We ran DFT-PBEsol on W_{Mo}× in Ta₂WMo (space group Fm3̄m, #225) (32-atom cell) and found that its average DOS within approximately ±0.4 eV of the Fermi level is 0.716 states/eV per atom.
We ran DFT-PBEsol on V_{Sr}× in Sr₂AuSb (space group Fm3̄m, #225) (32-atom cell) and found that its calculated largest energy gap near the Fermi level is 0.541 eV and its calculated gap between the highest occupied and lowest unoccupied levels is 0.000 eV.
When V_{Ca}× in CaMn₂NAs (space group Cmcm, #63) (30-atom cell) is calculated with DFT-HSE06, the calculated largest energy gap near the Fermi level is 1.281 eV and the calculated gap between the highest occupied and lowest unoccupied levels is 0.000 eV.
When V₅Mo₄ (space group I4/mmm, #139) is calculated with DFT-HSE06, the calculated band gap E_g is 0.00 eV.